DFT results

We ran DFT (r2SCAN) on a Lu atom occupying a Sc lattice site (Lu<sub>Sc</sub>) in BaSc<sub>2</sub>O<sub>4</sub> (#141) (1-in-8 replacement) and found that its calculated width of the largest electronic gap close to E<sub>F</sub> is 3.643 eV and its calculated energy gap between occupied and unoccupied states is 3.643 eV. We ran hybrid DFT (HSE06) on a Ta atom occupying a Cu lattice site (Ta<sub>Cu</sub>) in delafossite CuAlO<sub>2</sub> (#166) (with 11.1% tantalum) (remark: doubtful) and found that its calculated width of the largest electronic gap close to E<sub>F</sub> is 1.083 eV. When a neutral Si vacancy (site 4 of 5) in GeSi11 (P31m) (36-atom cell) is calculated with MGGAC, the calculated width of the largest electronic gap close to E<sub>F</sub> is 0.416 eV and the calculated energy gap between occupied and unoccupied states is 0.000 eV. We ran hybrid DFT (HSE06) on a neutral Cs vacancy (site 3 of 3) in Cs3RbCd2Pb2 (Pm) (32-atom cell) and found that its calculated width of the largest electronic gap close to E<sub>F</sub> is 0.323 eV, its total magnetization of the cell is 1 μ_B and its maximum atom-resolved spin moment is 0.130 μ_B. We ran LC-ωPBE on a S atom occupying a Se lattice site (S<sub>Se</sub>) in Cs<sub>2</sub>Cd<sub>2</sub>OSe<sub>2</sub> (#12) (1-in-8 replacement) and found that its calculated width of the largest electronic gap close to E<sub>F</sub> is 7.239 eV and its calculated energy gap between occupied and unoccupied states is 7.239 eV. We ran hybrid DFT (HSE06) on a Zn atom occupying a Ga lattice site (Zn<sub>Ga</sub>) (site 2 of 3) in Ga<sub>7</sub>AlAs<sub>8</sub> (#42) (1-in-14 replacement) and found that its calculated width of the largest electronic gap close to E<sub>F</sub> is 1.472 eV and its calculated energy gap between occupied and unoccupied states is 0.000 eV. We ran hybrid DFT (HSE06) on an I atom occupying a Se lattice site (I<sub>Se</sub>) (next to 3 Cd and 3 Pb) in Pb<sub>4</sub>CdSe<sub>2</sub>Te<sub>3</sub> (#8) (1-in-6 replacement) and found that its calculated width of the largest electronic gap close to E<sub>F</sub> is 1.017 eV and its calculated energy gap between occupied and unoccupied states is 0.000 eV. We ran HSE06+D3(BJ) on a neutral vacancy on the Te sublattice (V<sub>Te</sub>) (site 1 of 5) in Sb<sub>6</sub>STe<sub>8</sub> (#8) (simulation box of 30 atoms) and found that its calculated width of the largest electronic gap close to E<sub>F</sub> is 0.558 eV and its calculated energy gap between occupied and unoccupied states is 0.558 eV. We ran DD-r2SCANH on a Si atom occupying an In lattice site (Si<sub>In</sub>) (site 2 of 3) in In<sub>3</sub>Al<sub>3</sub>P<sub>5</sub>As (#1) (1-in-6 replacement) (remark: doubtful) and found that its calculated width of the largest electronic gap close to E<sub>F</sub> is 1.587 eV, its total magnetization of the cell is 0.000 μ_B and its maximum atom-resolved spin moment is 0.000 μ_B. We ran hybrid DFT (HSE06) on Al substituting for Si in CuInSiSe4 (I-4) (1 in 5) and found that its calculated width of the largest electronic gap close to E<sub>F</sub> is 2.153 eV and its calculated energy gap between occupied and unoccupied states is 0.000 eV. We ran DFT (r2SCAN) on a Ni atom occupying a Ti lattice site (Ni<sub>Ti</sub>) in Ba<sub>3</sub>HfTi<sub>2</sub>O<sub>9</sub> (#164) (1-in-4 replacement) and found that its calculated width of the largest electronic gap close to E<sub>F</sub> is 1.347 eV. We ran DFT (r2SCAN) on a neutral vacancy on the Se sublattice (V<sub>Se</sub>) (site 3 of 4) in Ba<sub>2</sub>SiSe<sub>5</sub> (#8) (simulation box of 32 atoms) and found that its calculated width of the largest electronic gap close to E<sub>F</sub> is 1.473 eV and its calculated energy gap between occupied and unoccupied states is 1.473 eV. When a Cl atom occupying a S lattice site (Cl<sub>S</sub>) (site 1 of 4) in RbSbS<sub>2</sub> (#2) (1-in-16 replacement) is calculated with hybrid DFT (HSE06), the calculated width of the largest electronic gap close to E<sub>F</sub> is 1.321 eV, the calculated energy gap between occupied and unoccupied states is 1.321 eV, the total magnetization of the cell is 1 μ_B and the maximum atom-resolved spin moment is 0.265 μ_B. When neutral antisite Sc on the In sublattice (Sc<sub>In</sub>) (site 3 of 3) in Sc<sub>2</sub>In<sub>3</sub>AlN<sub>6</sub> (#25) (simulation box of 48 atoms) is calculated with hybrid DFT (HSE06), the calculated width of the largest electronic gap close to E<sub>F</sub> is 2.202 eV and the calculated energy gap between occupied and unoccupied states is 2.202 eV. When Se substituting for Bi in Li2Ba2SbBi (P-6m2) (1 in 4) is calculated with WC, the calculated width of the largest electronic gap close to E<sub>F</sub> is 0.685 eV and the calculated energy gap between occupied and unoccupied states is 0.000 eV. We ran HSEsol on Sb<sub>2</sub>AsS<sub>2</sub> (#12) and found that its calculated width of the largest electronic gap close to E<sub>F</sub> is 0.596 eV and its calculated energy gap between occupied and unoccupied states is 0.596 eV.